Calculated properties

AlMn2Nb [Fm-3m]
functional: LAK
remark: doubtful
formation energy from the elements: -0.27 eV per atom

carbon [Fd-3m]
functional: DFT-r2SCAN
compression modulus: 456 GPa
expt.: bulk modulus 443 GPa (diamond, 298 K)